At the HSE06//r²SCAN+rVV10 level, the reaction N(surface) + 3/2 F2(g) → 3 F(surface) + 1/2 N2(g) on (0001) surface of β-Si₃N₄ at initial F and NH coverages of 6.0 and 6.0 nm⁻², respectively, after substitution of 3 F for each of 0.7 N atoms per nm² (1.50 nm² supercell) (remark: not checked against measurements; a rebuilt layer, which a real surface needn't reach) shows a mean energy change of the reaction on going from zero to this coverage of -9.87 eV. At the ωB97X-D3(BJ) level, the TS of the ligand exchange TiCl₄(g) + Al(CH₃)₃(g) → Ti(CH₃)Cl₃(g) + Al(CH₃)₂Cl(g) (step 2 of the 2-step singlet mechanism) shows a r_Al–Cl (bond formed during the reaction) of 2.18 Å and a Mayer bond order of the new Al–Cl bond made by the reaction of 0.84. At the transition-state theory on r²SCAN+rVV10 level, the reaction [C4H9S]* + Ta(NMe2)5 → NMe2* + [C4H9S]Ta(NMe2)4 (Ta(NMe2)5 = pentakis(dimethylamido)tantalum) at a full inhibitor layer of butanethiol (bound by BuSH → C4H9S* + ½ H2; 5.7 per nm²) on clean Ru(0001) surface (surface cell area 1.57 nm², p = 10 Pa) (remark: not checked against measurements; a surface atom is drawn up, over an unknown barrier; an inhibitor lifts off the surface, over an unknown barrier; from a constrained structure, not a true saddle; with estimated vibrations) shows a log10(A / s⁻¹) for the reaction from the adsorbed state at 250 °C of 9.6 and a log10 of the forward rate constant from the adsorbed state (s⁻¹) at 250 °C of -68.6. According to DFT (r2SCAN), C_Si in diamond cubic Si (charge 0, Td symmetry, local vibrational mode: the only one, 3-fold degenerate) has a harmonic isotopic shift Δν relative to ¹²C on ¹³C labeling of the defect's C atom of -18.5 cm-1.